Simulation summary

rev-vdW-DF2 gives cyclo[C(O)CHCHCHCHCHCHCH]* + * → cyclo[C(O)CCHCHCHCHCHCH]* + H* over Cu(111) (remark: this method missed its lab check) an intrinsic activation energy of the surface step, from the adsorbed reactant of 1.37 eV.
GGA-PBEsol predicts that C at the Σ5 (310)[001] symmetric tilt grain boundary in fcc Rh (1.09 solute atoms per nm²) (remark: the same calculation in r2SCAN missed its lab check) has a solute segregation energy from its most stable site in bulk Rh to the most favourable segregation site (negative for exothermic segregation) of -0.82 eV.
r²SCAN-D4/SMD//B3LYP-D4 predicts that the aqueous cleavage of the Si-Cl bond of SiCl3-Cl by water (3 further explicit waters, in pure water, associative path) (remark: this method missed its lab check) has a relative Gibbs energy of the post-reaction complex (25 °C, separated reactants as zero) of -43.7 kJ/mol.
r²SCAN predicts that a Zn atom (neighbours O at 1.97, 1.99, 2.00 and 2.25 Å; H at 1.75 Å; nearest metal Zn at 2.89 Å; 1.75 Å from the defect) at interstitial H (charge 0; as H on metal; nearest metals Zn at 1.7 Å, Zn at 1.9 Å, In at 2.7 Å, Ga at 3.1 Å and In at 3.3 Å) in amorphous 3:1:2 indium-gallium-zinc oxide (remark: a learned potential made the glass; the structure isn't a minimum in HSE06; this form is never the stable one in HSE06) has a s contribution to the local spin moment in the PAW sphere of -0.003 electrons, an α minus β p-electron population in the atom's PAW sphere of 0.008 electrons and a d-orbital spin population in the atom's PAW sphere of 0.054 electrons.
HSE gives V_MoV_S vacancy complex on adjacent sites in freestanding monolayer 2H-MoS$_2$ (remark: may be a broken-symmetry spin state; such sites, shapes and spins missed their lab check) a spin magnetic moment per supercell, charge state 0 of 0.0 Bohr magnetons.
rev-vdW-DF2 predicts that the reaction MoO2I2(g) + CH3OH(g) → Mo(s) + HCHO(g) + O2(g) + 2 HI(g) (remark: this method missed its lab check, putting depositions too far uphill) has an electronic energy of reaction of 6.59 eV, a ΔG$_{rxn}$ (200 °C, each gas at 1 bar) of 5.02 eV, a ΔG$_{rxn}$ (300 °C, each gas at 1 bar) of 4.76 eV and a ΔG$_{rxn}$ (400 °C, each gas at 1 bar) of 4.51 eV.
r²SCAN+rVV10 gives tetrakis(dimethylamido)hafnium adsorbed on a full inhibitor layer of methanesulfonic acid (bound by MeSO3H + OH* → CH3SO3* + H2O; 3.4 per nm²), less one molecule per cell, on OH-terminated amorphous SiO$_2$ (4.1 OH nm⁻²) (1.45 nm² cell) (remark: one patch of a glass that a learned potential made; the slab has a lower form) a shortest distance from the molecule's Hf to an inhibitor's O of 2.54 Å, a Hf height of the precursor above the pristine layer's top heavy atom of 0.9 Å and a total Bader charge of the adsorbed molecule of 0.04 e.
r²SCAN predicts that an In atom (bonded to 5 O at 2.05 to 2.23 Å) in amorphous In-Zn oxide (In:Zn = 2:1) (defect-free, quenched sample 2) (remark: such values missed their lab check, which had only other elements; a learned potential made the glass; the sign means little, as η is near 1) has a ¹¹⁵In NMR quadrupolar coupling parameter C_Q of -138 MHz and a quadrupolar asymmetry parameter η$_Q$ of 0.93.
HSE06-D3//r²SCAN+rVV10 gives methyl alcohol adsorbed on a bare (10-10)-oriented GaN substrate (coverage 1.01 per nm², reacted: split into CH3O (on Ga) and H (on N), 1 O-H bond opened) (remark: not checked against measurements; other products may be lower) a reactive adsorption energy from the gas (negative if exothermic) of -2.42 eV.
LC-ωPBE-D3(BJ)/SMD//B3LYP-D4 with no outer waters gives the aqueous conversion of [Zr(C2O4)(OH)2(H2O)3] (pentagonal bipyramidal, singlet, ligand bound by 2 carboxyl O) to [Zr(C2O4)(OH)2(H2O)2] (octahedral, singlet, ligand bound by 2 carboxyl O) (balanced by liquid water; ligand, in any protonation state: oxalate) (remark: not checked against measurements) a standard Gibbs energy change at 25 °C of -3.6 kJ/mol.
rev-vdW-DF2 predicts that an ordered monolayer of the thiol C7H8S (R-SH → RS* + H*, R = benzyl, H* on a surface anion) on bare m-HfO$_2$(-111) surface (4.58 molecules per nm², 2 per cell) (remark: this kind of calculation missed its lab check; protons moved, so the layer isn't quite the equation's product) has a molecular layer thickness, taken as the vertical distance from the uncoated surface's top atom to the layer's top atom, H not counted of 6.3 Å.
r²SCAN+rVV10 predicts that tricarbonyl(trimethylenemethane)ruthenium adsorbed on a full inhibitor layer of acetic acid (bound by AcOH + OH* → C2H3O2* + H2O; 3.8 per nm²) on model Ru native oxide: disordered RuO$_2$ overlayer on Ru(0001), 3.8 OH per nm² (1.57 nm² cell) (remark: one patch of a glass that a learned potential made) has a shortest distance from the molecule's H to an inhibitor's O of 2.51 Å, a Ru height of the precursor above the pristine layer's top heavy atom of 0.5 Å and a total Bader charge of the adsorbed molecule of 0.01 e.
r²SCAN+rVV10 predicts that the reaction Sc(OCH3)2* + F* + Si(CH3)3(OCH3)(g) → Sc(OCH3)3* + SiF(CH3)3(g) at a top Sc atom (originally bonded to 5 F) on (100) ScF$_3$ at the fivefold site (1.62 nm² cell) (remark: not checked against measurements; a state may be metastable) has a reaction energy of the ligand's uptake of 0.23 eV.
GGA-PBEsol predicts that CaZrO$_3$ in its perovskite form ((001) film at -1% biaxial strain, space group P21/m) (remark: not checked against measurements) has a lowest optical phonon frequency at q = 0 (20-atom cell, no non-analytic correction) of 84 cm⁻¹ and an ω$_{max}$(Γ) (optical modes, 20-atom cell, no LO-TO splitting) of 770 cm⁻¹.
DD-RSH-CAM predicts that Zr substituting for Ga (Zr$_{\mathrm{Ga}}$) in zinc-blende GaP in F-43m (remark: less sure for a partly filled d or f shell; this method missed its lab check) has a donor level (+/0) above E$_v$ of 1.39 eV, a donor level (+/0) below E$_c$ of 0.92 eV, an acceptor level (0/-) above E$_v$ of 2.04 eV and an acceptor level (0/-) below E$_c$ of 0.27 eV.
TASK on r²SCAN geometries gives monoclinic β-Ga$_2$O$_3$ (C2/m) with 4.17% of the Ga atoms replaced by Ta (1.6×10²¹ cm⁻³) (periodic array of neutral dopants, site beside 6 O, at the undoped r2SCAN lattice, no spin-orbit coupling) (remark: not checked against measurements) a computed forbidden energy gap of the dopant-free host of 4.058 eV.
RPBE//rev-vdW-DF2 predicts that the splitting of surface-bound SiCl$_2$N(C(CH$_3$)(NCH$_3$))(CH$_3$) into surface-bound SiClN(C(CH$_3$)(NCH$_3$))(CH$_3$) and one Cl adatom on the NiSi$_2$(111) slab terminated by silicon (remark: not checked against measurements) has an energy of reaction with all species adsorbed separately of -0.22 eV.
r²SCAN+rVV10 predicts that EtSH adsorbed on fluorinated bixbyite In2O3(111), with 3.4 bridging F per nm² (coverage 0.56 per nm², intact) has a surface deformation energy of 0.18 eV, a deformation energy of the adsorbate of 0.05 eV, an adsorbate-surface interaction energy E$_{int}$ at the adsorbed geometry of -1.41 eV and an E$_{ads}$,nl (nonlocal dispersion part of the adsorption energy) of -0.29 eV.
r²SCAN+rVV10 gives one NH3 molecule in amorphous SiO2 with one OH group to six Si (modelled as Si36O75H6) (at one cell's bottleneck, in a ring of 9 Si and 9 O atoms, centred 1.73 Å from the nearest atom of the undisturbed glass, closest contact H to O 1.88 Å, at the transition state) (remark: the glass is a bond-switching model) a harmonic vibrational frequency of the guest's highest mode with the glass atoms frozen of 3500 cm⁻¹, a 2nd highest harmonic frequency of the guest (host atoms fixed) of 3460 cm⁻¹, a guest harm. vib. freq. (3rd highest, glass fixed) of 3360 cm⁻¹, a 4th highest guest harmonic frequency in the frozen-host approximation of 1650 cm⁻¹, a 5th highest guest harmonic frequency in the frozen-host approximation of 1620 cm⁻¹ and a 6th highest guest harmonic frequency in the frozen-host approximation of 1360 cm⁻¹.
rev-vdW-DF2 gives Ge in place of one Rh atom 2.3 Å below the Al/Rh-terminated RhAl(110) surface (remark: this method missed its lab check on pure metals; metastable, as a structure with a displaced host atom lies lower) a substitution energy E$_{sub}$ (Ge on the Rh site, elemental solid reference states) of 2.75 eV and an impurity segregation energy, E(this site) − E(same site type 4.3 Å deep) of -0.89 eV.
rev-vdW-DF2 on r²SCAN+rVV10 geometries predicts that one Ar atom in BSG oxide with a 4:15 B-to-Si atomic ratio (simulation cell Si$_{30}$B$_8$O$_{72}$) (remark: not checked against measurements; the glass is a bond-switching model) has an energy of solution at the energetically preferred site (w.r.t. the free gas, negative means bound, median of 5 model cells) of -0.25 eV.
ωB97M-V//ωB97X-D3(BJ) predicts that the gas-phase dissociative electron attachment e⁻ + FeCl2(CO)4 → FeCl(CO)4 + Cl⁻ (remark: not checked against measurements) has a 0 K thermochemical threshold energy of -0.83 eV.
RPBE//rev-vdW-DF2 predicts that SiCl$_2$N(CH$_3$)$_2$ on Si-terminated h-MoSi$_2$(10-11) (remark: the same calculation in rev-vdW-DF2 missed its lab check) has a formation energy with respect to gaseous CH$_4$, NH$_3$, SiH$_4$, HCl and H$_2$ of 0.55 eV.
r²SCAN-D4//ωB97X-D3(BJ) gives the product complex for the gas-phase abstraction reaction WOF$_4$ + H → WOF$_3$ + HF (doublet) (remark: not checked against measurements; strong spin-orbit coupling is left out) a H − H(separated reactants) at 298 K of -41.0 kJ/mol.
LAK + defect scattering theory gives an Y self-interstitial (Y$_{\mathrm{i}}$) in YAl$_2$ in Fd-3m (having pushed one Al off its site) (remark: not checked against measurements; less reliable, as a host atom has left its site) a residual resistivity per atomic percent in the dilute limit of 72.2 μΩ cm per at.%.
GGA-PBEsol gives GaMgY in P-62m (r2SCAN structure) a ballistic-limit conductance per cross-sectional area, current crossing the (0001) plane of 0.110 ×10¹⁵ S/m², a ballistic-limit conductance per cross-sectional area, current crossing the (10-10) plane of 0.0590 ×10¹⁵ S/m², a ballistic-limit conductance per cross-sectional area, current crossing the (11-20) plane of 0.0579 ×10¹⁵ S/m² and a ballistic-limit conductance per cross-sectional area, current crossing the (10-11) plane of 0.0983 ×10¹⁵ S/m².
transition-state theory with Eckart tunneling on PW6B95-D3(BJ)//ωB97X-D3(BJ) gives the gas-phase abstraction SiCl(CH3)3 + SiH3 → Si(CH3)3 + SiH3Cl a log10 of the high-pressure-limit rate constant (cm³ molecule⁻¹ s⁻¹) at 100 °C of -25.0, a log10 of the high-pressure-limit rate constant (cm³ molecule⁻¹ s⁻¹) at 200 °C of -22.5, a log10 of the high-pressure-limit rate constant (cm³ molecule⁻¹ s⁻¹) at 300 °C of -20.9 and a log10 of the high-pressure-limit rate constant (cm³ molecule⁻¹ s⁻¹) at 400 °C of -19.7.
GGA-PBEsol gives an isolated Ru adatom on Ta(110) with 25% Cr in the top layer (remark: the added element's arrangement is assumed) a place-exchange energy with a surface atom of 0.371 eV.
ωB97M-V//ωB97X-D3(BJ) (ωB97X-V for some structures) predicts that the gas-phase ligand-exchange reaction MoI$_4$ + Si$_2$H$_6$ → MoHI$_3$ + SiH$_3$SiH$_2$I has a ratio of the Eckart tunneling-corrected to the uncorrected rate constant for the highest TS at 100 °C of 1, a ratio of the Eckart tunneling-corrected to the uncorrected rate constant for the highest TS at 200 °C of 1, a ratio of the Eckart tunneling-corrected to the uncorrected rate constant for the highest TS at 300 °C of 1 and a ratio of the Eckart tunneling-corrected to the uncorrected rate constant for the highest TS at 400 °C of 1.
harmonic transition-state theory on r²SCAN+rVV10//rev-vdW-DF2 gives the H-transfer step from adsorbed CHOH to the Ru(0001) surface, CHOH* → HCO* + H* (remark: the same calculation in rev-vdW-DF2 missed its lab check on barriers) a lg(k$_{fwd}$/s⁻¹) at 200 °C of 6.7, a lg(k$_{fwd}$/s⁻¹) at 300 °C of 7.8, a lg(k$_{fwd}$/s⁻¹) at 400 °C of 8.7 and a base-10 logarithm of the per-site reverse rate constant in s⁻¹ at 300 °C and unit coverages of 0.5.
ωB97X-D3(BJ) predicts that gaseous SbHF2⁻ (doublet, anion of: difluorohydridoantimony) has a harmonic frequency ω_1 (of 6 modes, lowest first) of 88 cm⁻¹, a harmonic frequency ω_2 (of 6 modes, lowest first) of 170 cm⁻¹, a harmonic frequency ω_3 (of 6 modes, lowest first) of 378 cm⁻¹, a harmonic frequency ω_4 (of 6 modes, lowest first) of 407 cm⁻¹, a harmonic frequency ω_5 (of 6 modes, lowest first) of 838 cm⁻¹ and a harmonic frequency ω_6 (of 6 modes, lowest first) of 1936 cm⁻¹.
HISS gives N on O's site in amorphous In-Ga-Zn oxide (In:Ga:Zn = 2:1:2) (at an O site originally bonded to Ga at 1.90 Å, In at 2.04 Å, In at 2.11 Å) (remark: a learned potential made the glass; not checked against measurements, and a related check on crystals missed; a single hole may be bound too weakly; one site in one model) a defect correlation energy U_eff of -0.45 eV.